Calculated properties

Within r2SCAN meta-GGA, Pt$_{5}$AsSe$_{3}$ (P2$_{1}$) is found to have an E$_{f}$ of -0.38 eV atom⁻¹.